DFT results

Calculations on the $\mathrm{Co_{i}}$ defect in Sn$_{2}$ZnMgAs$_{4}$ in No. 82 with r²SCAN+rVV10, against HSE06's band edges yield a donor ionization energy ΔE$_{D}$ from the conduction band edge of 0.07 eV and an energy separation between the deepest defect level and the nearest band edge of 0.11 eV.
With a hydrogen-like model (on r²SCAN's band mass), we obtain for the $\mathrm{Al_{i}}$ defect in MgB$_{7}$ in No. 74 (remark: a hydrogen-like estimate) a donor ionization energy ΔE$_{D}$ from the conduction band edge of 0.01 eV.
Calculations on the $\mathrm{Cu_{Al}}$ defect in zinc-blende AlP with r²SCAN, against HSE06's band edges yield a donor ionization energy ΔE$_{D}$ from the conduction band edge of 2.03 eV, a defect-related photoluminescence (PL) peak energy of 0.50 eV and a classical capture barrier height in the configuration coordinate diagram of 0.39 eV.
Calculations on the $\mathrm{Cr_{Al}}$ defect in Al$_{2}$GeTe in No. 122 with r²SCAN, against HSE06's band edges yield a donor ionization energy ΔE$_{D}$ from the conduction band edge of 1.40 eV, an acceptor CTL w.r.t. VBM of 0.90 eV and an energy separation between the deepest defect level and the nearest band edge of 0.74 eV.
Calculations on the $\mathrm{Si_{S}}$ defect in BeZnS$_{2}$ in No. 160 with r²SCAN, against HSE06's band edges yield a donor ionization energy ΔE$_{D}$ from the conduction band edge of 2.98 eV, an acceptor CTL w.r.t. VBM of 1.85 eV and an energy separation between the deepest defect level and the nearest band edge of 1.85 eV.
Calculations on interstitial Rh in SiTeS in P21/c with r²SCAN+rVV10, against HSE06's band edges yield a donor ionization energy ΔE$_{D}$ from the conduction band edge of 2.02 eV, an acceptor CTL w.r.t. VBM of 1.36 eV and an energy separation between the deepest defect level and the nearest band edge of 1.32 eV.
With r²SCAN, against HSE06's band edges, we obtain for the $\mathrm{Fe_{i}}$ defect in Cd$_{2}$Ge$_{2}$AsP$_{3}$ in No. 5 a donor ionization energy ΔE$_{D}$ from the conduction band edge of 0.19 eV and an energy separation between the deepest defect level and the nearest band edge of 0.30 eV.
With r²SCAN, against HSE06's band edges, we obtain for the $\mathrm{Sb_{Te}}$ defect in CdAg$_{2}$SiTeS$_{3}$ in No. 8 a donor ionization energy ΔE$_{D}$ from the conduction band edge of 1.40 eV, an energy separation between the deepest defect level and the nearest band edge of 0.56 eV, an acceptor CTL w.r.t. VBM of 0.93 eV, a classical capture barrier height in the configuration coordinate diagram of 0.54 eV and an acceptor-related emission peak energy of 0.71 eV.
Calculations on the $\mathrm{Li_{i}}$ defect in Sn$_{3}$GeO$_{8}$ in No. 71 with a hydrogen-like model (on r²SCAN's band mass) (remark: a hydrogen-like estimate) yield a donor ionization energy ΔE$_{D}$ from the conduction band edge of 0.02 eV and an energy separation between the deepest defect level and the nearest band edge of 0.02 eV.
Calculations on the $\mathrm{Ni_{i}}$ defect in ScBi$_{3}$O$_{6}$ in No. 148 with r²SCAN, against HSE06's band edges yield a donor ionization energy ΔE$_{D}$ from the conduction band edge of 1.19 eV, an acceptor CTL w.r.t. VBM of 2.63 eV and an energy separation between the deepest defect level and the nearest band edge of 1.19 eV.
With r²SCAN, against HSE06's band edges, we obtain for the $\mathrm{Al_{i}}$ defect in Cu$_{2}$Mg$_{2}$Ca$_{3}$P$_{4}$ in No. 164 a donor ionization energy ΔE$_{D}$ from the conduction band edge of 0.28 eV, an acceptor CTL w.r.t. VBM of 0.68 eV and an energy separation between the deepest defect level and the nearest band edge of 0.28 eV.
With r²SCAN, against HSE06's band edges, we obtain for the $\mathrm{Cu_{Si}}$ defect in 8H-SiC a donor ionization energy ΔE$_{D}$ from the conduction band edge of 2.15 eV, an acceptor CTL w.r.t. VBM of 1.51 eV and an energy separation between the deepest defect level and the nearest band edge of 1.15 eV.
With r²SCAN, against HSE06's band edges, we obtain for the $\mathrm{Mg_{i}}$ defect in pyrochlore Sc$_{2}$Si$_{2}$O$_{7}$ a donor ionization energy ΔE$_{D}$ from the conduction band edge of 0.94 eV and an energy separation between the deepest defect level and the nearest band edge of 1.22 eV.
Calculations on interstitial P in CuZn2AlSe4 in I-42m with r²SCAN, against HSE06's band edges yield a donor ionization energy ΔE$_{D}$ from the conduction band edge of 1.48 eV, an acceptor CTL w.r.t. VBM of 1.29 eV and an energy separation between the deepest defect level and the nearest band edge of 0.95 eV.
Calculations on the $\mathrm{Zn_{i}}$ defect in tetragonal Pb$_{3}$O$_{4}$ with r²SCAN, against HSE06's band edges yield a donor ionization energy ΔE$_{D}$ from the conduction band edge of 0.57 eV and an energy separation between the deepest defect level and the nearest band edge of 0.57 eV.
Calculations on interstitial Na in Ag2CdSiTe2Se2 in C2 with a hydrogen-like model (on r²SCAN+rVV10's band mass) (remark: a hydrogen-like estimate) yield a donor ionization energy ΔE$_{D}$ from the conduction band edge of 0.01 eV and an energy separation between the deepest defect level and the nearest band edge of 0.01 eV.
With a hydrogen-like model (on r²SCAN's band mass), we obtain for the $\mathrm{Sc_{i}}$ defect in Ga$_{7}$ScN$_{8}$ in No. 8 (remark: a hydrogen-like estimate) a donor ionization energy ΔE$_{D}$ from the conduction band edge of 0.03 eV.
Calculations on the $\mathrm{Cr_{Zr}}$ defect in ZrMgO$_{3}$ in No. 161 with r²SCAN, against HSE06's band edges yield a donor ionization energy ΔE$_{D}$ from the conduction band edge of 4.37 eV, an acceptor CTL w.r.t. VBM of 2.63 eV and an energy separation between the deepest defect level and the nearest band edge of 2.63 eV.
Calculations on interstitial Cu in Ga4Sb3As in I-42m with a hydrogen-like model (on r²SCAN+rVV10's band mass) (remark: a hydrogen-like estimate) yield a donor ionization energy ΔE$_{D}$ from the conduction band edge of 0.00 eV and an energy separation between the deepest defect level and the nearest band edge of 0.00 eV.
Calculations on the $\mathrm{Va_{S}}$ defect in CdLu$_{2}$S$_{4}$ thiospinel with r²SCAN+rVV10, against HSE06's band edges yield a donor ionization energy ΔE$_{D}$ from the conduction band edge of 0.62 eV and an energy separation between the deepest defect level and the nearest band edge of 0.62 eV.
Calculations on the $\mathrm{C_{i}}$ defect in scheelite-type NbDyO$_{4}$ with r²SCAN, against HSE06's band edges (remark: 4f levels left out) yield a donor ionization energy ΔE$_{D}$ from the conduction band edge of 2.04 eV, an acceptor CTL w.r.t. VBM of 3.67 eV and an energy separation between the deepest defect level and the nearest band edge of 2.48 eV.
With r²SCAN, against HSE06's band edges, we obtain for the $\mathrm{Be_{Al}}$ defect in mullite-type Al$_{4}$Bi$_{2}$O$_{9}$ a donor ionization energy ΔE$_{D}$ from the conduction band edge of 3.65 eV.
Calculations on Tl on Cd's site in Cd2ZnTe3 in Cc with r²SCAN+rVV10, against HSE06's band edges yield a donor ionization energy ΔE$_{D}$ from the conduction band edge of 0.74 eV and an energy separation between the deepest defect level and the nearest band edge of 0.74 eV.
With a hydrogen-like model (on r²SCAN+rVV10's band mass), we obtain for the $\mathrm{Li_{i}}$ defect in Cd$_{2}$HgTe$_{3}$ in No. 9 (remark: a hydrogen-like estimate) a donor ionization energy ΔE$_{D}$ from the conduction band edge of 0.01 eV and an energy separation between the deepest defect level and the nearest band edge of 0.01 eV.